Computed values

Q: What does r²SCAN+rVV10 with HSE06 band edges give for Sm replacing Cd in Cd7ZnTe8 [F-43m] (Wyckoff position 24g (0.0, 0.25, 0.25), chemical potential limit giving the lowest defect formation energy)?
A: The formation energy with Fermi level in mid gap is 1.06 eV.

Q: What does HSE06 give for a (010)-oriented Ba3Te4O11 surface [P-1] (outermost layer Ba, subsurface O, from the bulk band edges)?
A: The electron affinity is 0.87 eV.

Q: What does r²SCAN+rVV10 with HSE06 band edges give for Al replacing Hf in 1T-hafnium disulfide [P-3m1] (remark: further charges may be stable)?
A: The transition level above valence band (0/-1) is 0.19 eV and the transition level below conduction band (0/-1) is 1.67 eV.

Task: estimate the r2SCAN result for the (001) surface of Tm2MgGe2 [P4/mbm] (ending in MgGe2 over 2 Tm).
Answer: work function 4.28 eV

Q: What does r²SCAN+rVV10 give for a (10-2)-oriented C16H10AgClN2O4 surface [Pc] (outermost layer H, subsurface H and C, from the bulk band edges)?
A: The electron affinity is 3.68 eV.

Q: What does r²SCAN+rVV10 give for a (001)-oriented Cd2TeSe surface [I-42d] (outermost layer a half layer of Cd, subsurface TeSe)?
A: The surface energy is 0.50 J/m2.

Task: estimate the r²SCAN with HSE06 band edges result for a Zn-site vacancy in Zn2GaPN4 [I-4] (2c lattice site at (0, 0.5, 0.25) in reduced coordinates) (remark: further charges may be stable).
Answer: emission width at 300 K (electron capture at charge -1) 0.57 eV

Q: What does HSE06 give for a complex of a C-site vacancy and B replacing C in 3C-silicon carbide [F-43m]?
A: The net spin moment (charge +1) is 0 μB, the net spin moment (charge 0) is 1 μB and the net spin moment (charge -1) is 0 μB.